{"compound": "isolated slab with 8 metal-atom layers built from bulk P42/nmc Hf0.5Zr0.5O2 in the (100) orientation", "system": "indexing cell: 3.6 × 3.6 × 5.2 Å, cation order: alternating Hf/Zr planes, H2O coverage: 5 per 37 Å² cell on each face", "method": "one-shot HSE06 on r²SCAN+rVV10 orbitals and geometries", "remark": "not checked against measurements; some molecules are loosely bound and turn easily; sensitive to the arrangement of H; the k-mesh can miss a band edge", "electron affinity (from the bulk band edge, face with the higher vacuum level) [eV]": 0.90, "electron affinity (from the bulk band edge, face with the lower vacuum level) [eV]": 0.23}
{"compound": "free-standing ZrO2 slab (parent phase: antipolar orthorhombic Pbca, orientation: (010), cation layers: 5)", "system": "Miller indices referred to a 10.1 × 5.3 × 5.1 Å cell, clean surface", "method": "r²SCAN+rVV10", "remark": "not checked against measurements; the k-mesh can miss a band edge", "electron affinity (from the bulk band edge, mean of both faces) [eV]": 4.58}
{"compound": "free-standing (111) slab of nonpolar orthorhombic (Pbcn) HfO2 with 5 cation layers", "system": "Miller indices referred to a 4.9 × 5.7 × 5.2 Å cell, 1 HF adsorbed per 48 Å² surface cell on each side", "method": "r²SCAN+rVV10", "remark": "not checked against measurements; sensitive to the arrangement of H; the k-mesh can miss a band edge", "electron affinity (from the bulk band edge, mean of both faces) [eV]": 2.66}